First-principles data

Ge$_{3}$SnO$_{8}$ (Immm, No. 71) by PBE -> directional harmonic mean hole mass ⟨1/m$_{h}$*⟩⁻¹ 1.389 mₑ
ScLuAl$_{2}$S$_{6}$ (P2$_{1}$/c, No. 14) by SCAN -> directional harmonic mean hole mass ⟨1/m$_{h}$*⟩⁻¹ 0.671 mₑ
MgSnS$_{2}$, 2D sheet, +1% uniaxial strain along the shortest lattice vector by GLLB-SC (remark: doubtful) -> directional harmonic mean hole mass ⟨1/m$_{h}$*⟩⁻¹ 1.649 mₑ
Sr2AlTaO6 (P4/mmm), +1.2% shear strain between [001] and [100] by PBE (remark: doubtful) -> directional harmonic mean hole mass ⟨1/m$_{h}$*⟩⁻¹ 1.264 mₑ
Li$_{3}$SbS$_{4}$ (I$\bar{4}$3m, No. 217) by r2SCAN -> directional harmonic mean hole mass ⟨1/m$_{h}$*⟩⁻¹ 0.751 mₑ
Be$_{2}$YN$_{2}$Cl (P$\bar{6}$m2, No. 187), using the Be$_{2}$ScN$_{2}$Cl cell parameters by PBE (remark: doubtful) -> directional harmonic mean hole mass ⟨1/m$_{h}$*⟩⁻¹ 1.009 mₑ
In$_{4}$SeS$_{3}$ (P1, No. 1), -1.5% (001) biaxial strain by r²SCAN+D3(BJ) -> directional harmonic mean hole mass ⟨1/m$_{h}$*⟩⁻¹ 0.360 mₑ, strain energy 2.277 meV atom⁻¹, average in-plane stress (tensile positive) -0.944 GPa
In$_{5}$Al$_{2}$N$_{7}$ (C2, No. 5), -1.6% (001) biaxial strain by rev-vdW-DF2 -> directional harmonic mean hole mass ⟨1/m$_{h}$*⟩⁻¹ 0.229 mₑ